Computed values

* Ba3MgY3Se8 [R-3m], neutral Se interstitial, 30-atom cell: r2SCAN maximum atomic displacement in the host lattice 2.475 Å